Computed values

Formula, Space group, Case, Functional, Remark, Result
InAl3As2P2, "P3m1, #156", -1.5% uniaxial strain parallel to [11-20], GFN1-xTB (tight binding), -, E_strain 1.193 meV per atom; σ_uniaxial (tensile > 0) -1.155 GPa
C20H16Br2, "P-1, #2", -0.75% (001) biaxial strain, r2SCAN+D3(BJ), -, E_strain 0.046 meV per atom; average in-plane stress (σ_xx + σ_yy)/2 (tensile > 0) -0.155 GPa
Pd2SeS3, "P21, #4", -1.6% (001) biaxial strain, r2SCAN+rVV10, -, E_strain 5.304 meV per atom; average in-plane stress (σ_xx + σ_yy)/2 (tensile > 0) -2.781 GPa
In8Al2P8BiSb, "Pm, #6", +2% (010) biaxial strain, vdW-DF2, -, E_strain 6.721 meV per atom; average in-plane stress (σ_xx + σ_yy)/2 (tensile > 0) 1.785 GPa
MnFeGe2, "P4/mmm, #123", -2.25% (100) biaxial strain, MACE-MPA-0 (machine-learned potential), -, E_strain 6.501 meV per atom; average in-plane stress (σ_xx + σ_yy)/2 (tensile > 0) -3.914 GPa
RhBiSe, "P213, #198", +3% (111) biaxial strain, GGA-PBEsol, -, E_strain 20.18 meV per atom; average in-plane stress (σ_xx + σ_yy)/2 (tensile > 0) 5.041 GPa
VNb5Sn2, "P-4m2, #115", "(100) in-plane biaxial strain of +1.6%, no out-of-plane cell relaxation", PET-OMat-S (machine-learned potential), -, E_strain 8.698 meV per atom; average in-plane stress (σ_xx + σ_yy)/2 (tensile > 0) 4.589 GPa
Ti2FeIr2CuGa2, P-4m2, "-1.5% biaxial strain in the (001) plane, other dimensions held", BEEF-vdW, doubtful, E_strain 8.186 meV per atom; average in-plane stress (σ_xx + σ_yy)/2 (tensile > 0) -6.073 GPa
TaNbZn4Tl2, P4/mmm, +0.5% biaxial strain in the (110) plane, PET-OMat-S (machine-learned potential), -, E_strain 0.539 meV per atom; average in-plane stress (σ_xx + σ_yy)/2 (tensile > 0) 0.954 GPa
C18H14O2Se2, P-1, +1.5% biaxial strain in the (010) plane, r2SCAN+D3(BJ), -, E_strain 0.271 meV per atom; average in-plane stress (σ_xx + σ_yy)/2 (tensile > 0) 0.262 GPa
cubic niobium stannide, -, "+2.4% [001] uniaxial strain, lateral dimensions fixed", MACE-MPA-0 (machine-learned potential), -, E_strain 7.476 meV per atom; σ_uniaxial (tensile > 0) 5.157 GPa
Mg3MoN4, "Pmn21, #31", +1.5% (010) biaxial strain, SevenNet-0 (machine-learned potential), -, E_strain 2.662 meV per atom; average in-plane stress (σ_xx + σ_yy)/2 (tensile > 0) 2.156 GPa
Ag2HgSiSe2Te2, "Pm, #6", -2.4% uniaxial strain parallel to [001], GGA-PBEsol, -, E_strain 1.997 meV per atom; σ_uniaxial (tensile > 0) -0.912 GPa
Ti5C2N3, "Immm, #71", "(001) in-plane biaxial strain of +3%, no out-of-plane cell relaxation", SevenNet-0 (machine-learned potential), -, E_strain 34.00 meV per atom; average in-plane stress (σ_xx + σ_yy)/2 (tensile > 0) 17.12 GPa
CaPdPO6, "P312, #149", "(0001) in-plane biaxial strain of -3.6%, no out-of-plane cell relaxation", GGA-PBEsol, -, E_strain 41.24 meV per atom; average in-plane stress (σ_xx + σ_yy)/2 (tensile > 0) -17.48 GPa
BaAl4O7, "C2/c, #15", +3.6% uniaxial strain parallel to [001], rigid-ion Morse (force field), -, E_strain 6.304 meV per atom; σ_uniaxial (tensile > 0) 4.438 GPa
Sc5InN6, "P4/mmm, #123", -2% (001) biaxial strain, r²SCAN, doubtful, E_strain 14.13 meV per atom
Cu3TaS3Te, R3m, +1% uniaxial strain along [1-100], MACE-MPA-0 (machine-learned potential), -, E_strain 0.361 meV per atom; σ_uniaxial (tensile > 0) 0.506 GPa
FeIr2Co, "Pmmn, #59", +1% (001) biaxial strain, SevenNet-0 (machine-learned potential), -, E_strain 2.378 meV per atom; average in-plane stress (σ_xx + σ_yy)/2 (tensile > 0) 2.940 GPa
Si3As4, "P-43m, #215", -1.5% uniaxial strain parallel to [111], r²SCAN, -, E_strain 2.111 meV per atom; σ_uniaxial (tensile > 0) -2.068 GPa
Fe5CoNi2, "I4/mmm, #139", +1% (001) biaxial strain, MACE-MPA-0 (machine-learned potential), -, E_strain 1.181 meV per atom; average in-plane stress (σ_xx + σ_yy)/2 (tensile > 0) 1.557 GPa
AuCuO, P21/m, -0.5% biaxial strain in the (100) plane, r²SCAN, -, E_strain 0.066 meV per atom; average in-plane stress (σ_xx + σ_yy)/2 (tensile > 0) -0.152 GPa
CrCo3, "I4/mmm, #139", -1% (001) biaxial strain, SevenNet-0 (machine-learned potential), -, E_strain 0.739 meV per atom; average in-plane stress (σ_xx + σ_yy)/2 (tensile > 0) -1.117 GPa
Sc4C3, I-43d, +1.5% biaxial strain in the (001) plane, GGA-PBEsol, -, E_strain 4.297 meV per atom; average in-plane stress (σ_xx + σ_yy)/2 (tensile > 0) 3.446 GPa
TiAu4, I4/m, -2% biaxial strain in the (001) plane, HSE06, -, E_strain 2.688 meV per atom; average in-plane stress (σ_xx + σ_yy)/2 (tensile > 0) -1.580 GPa
Sc4FeAl3, "P4/mmm, #123", +1.6% (001) biaxial strain, PET-OMat-S (machine-learned potential), -, E_strain 2.584 meV per atom; average in-plane stress (σ_xx + σ_yy)/2 (tensile > 0) 1.310 GPa
Cd4Zn4Se7Te, "P3m1, #156", strained +6.75% in shear between [11-20] and [0001], GGA-PBEsol, -, E_strain 5.513 meV per atom; stress in shear 1.013 GPa
AgCuSnTe3, "P21/m, #11", "+1.6% [100] uniaxial strain, lateral dimensions fixed", SevenNet-l3i5 (machine-learned potential), -, E_strain 1.196 meV per atom; σ_uniaxial (tensile > 0) 0.871 GPa
Hf4TeSe3, "C2, #5", -0.8% (010) biaxial strain, GGA-PBEsol, -, E_strain 2.034 meV per atom; average in-plane stress (σ_xx + σ_yy)/2 (tensile > 0) -1.953 GPa
Cd2Zn4STe2Se3, Cm, -3% biaxial strain in the (001) plane, GGA-PBEsol, doubtful: two programs disagree under PBEsol, E_strain 16.35 meV per atom
elemental gallium, "R-3m, #166", -1.5% (0001) biaxial strain, PET-MAD-S 1.6 (machine-learned potential), -, E_strain 3.484 meV per atom; average in-plane stress (σ_xx + σ_yy)/2 (tensile > 0) -1.786 GPa
BaSnCuSe3, "P21/m, #11", "(010) in-plane biaxial strain of +2%, no out-of-plane cell relaxation", MACE-MPA-0 (machine-learned potential), -, E_strain 4.183 meV per atom; average in-plane stress (σ_xx + σ_yy)/2 (tensile > 0) 1.086 GPa